First-principles data

## Cu2 Mg1 Sc1 (Fm-3m), +1% biaxial strain in the (111) plane
r2SCAN results
DOS within ~0.2 eV of EF: 0.629 states/eV per atom
average band velocity magnitude at EF: 5.355 10⁵ m/s
strain energy Es: 1.853 meV atom⁻¹
average in-plane stress (tensile positive): 1.779 GPa

## F6 W1 Zn1 (P312)
PBEsol results
average volume per atom: 12.5 Å3/atom